{"compound": "bilayer of GaSe-type GaInSe2 (Se-Ga-In-Se from the bottom) on GaSe-type GaInSe2 (Se-In-Ga-Se from the bottom) in AbbA BaaB stacking", "system": "sites lettered from the bottom, anions in capitals", "method": "HSE06 on r2SCAN+rVV10 geometries", "remark": "not checked against measurements", "valence band maximum relative to the vacuum above (at 0.14 of the way from Γ to K) [eV]": -6.230, "share of the valence band maximum on layer 1 from the bottom [%]": 50, "share of the valence band maximum on layer 2 from the bottom [%]": 50, "conduction band minimum relative to the vacuum above (at Γ) [eV]": -4.304, "share of the conduction band minimum on layer 1 from the bottom [%]": 50, "share of the conduction band minimum on layer 2 from the bottom [%]": 50}
{"compound": "Si at the Ru site in a Ru(0001)-electrode stack of amorphous Al2O3", "system": "in the electrode's outer plane at interface 1, at a site bonded to 1 O + 9 Ru, 10.5×10¹³ per cm²", "method": "r2SCAN meta-GGA", "remark": "one site in one model; not checked against measurements", "formation energy at the electrode's Fermi level (against Si and hcp Ru) [eV]": -1.68}
{"compound": "reaction MoO2(acac)2* → MoO2(CH3C(O)CC(CH3)O)(acac)* + H* on Mo(110) precovered with 1.7 acac per nm²", "system": "1.75 nm² cell, acac: acetylacetonate", "method": "rev-vdW-DF2", "remark": "the barrier may be too high, as the path starts above the reactants' lowest state; the layer rearranges into a higher form than its reference, and a lower one may exist; the search may have missed a lower arrangement of the layer", "C-H distance in the transition state (breaking bond) [Å]": 1.54, "magnitude of the transition state's imaginary frequency (rigid slab) [cm-1]": 1138, "net Bader charge on the adsorbate in the transition state [e]": -2.82, "zero-point correction to the forward barrier [eV]": -0.20}
{"compound": "α-cristobalite SiO2(101) surface with 4.9 single silanol groups per nm²", "system": "band of the Si-Cl stretch of Cl bonded to Si (one mode per cell) at the reacting site after the step O-H* + SiMe3Cl → O-SiMe2Cl* + CH4, 1.6 nm² cell", "method": "r2SCAN+rVV10", "remark": "not checked against measurements; the product may have lower forms; less sure, as it couples to atoms that were held", "infrared intensity (per cell, field normal to the surface) [km/mol]": 10}